Computed values

a mean-field microkinetic model on optB88-vdW//rev-vdW-DF2 (worse than guessing on published processes) run on thermal ALD of NiAl on the Al/Ni-terminated (110) surface of NiAl (first half-cycle Ni(CH2CHCH2)2, second half-cycle AlH3(N(CH3)3)), doses: 10 Pa for 2 s then 100 Pa for 10 s, with 5 s purges (remark: this model missed its lab check; growth from the precursor alone may be false; the model has no sink for the precursor's carbon, so any that stays limits growth; the cycles deposit an excess of the co-reactant's metal, with solid Al4C3 favoured; the co-reactant alone keeps depositing its own metal) finished: net Al growth per cycle (100 °C) = 1e+06 atoms/nm², net Ni growth per cycle (100 °C) = 0.00 atoms/nm²